formula	symmetry	method	volume [Å³/atom]
Ga2S5	#87	r2SCAN meta-GGA	21.2
CsC2N2Br	#166	DFT (PBEsol)	33.2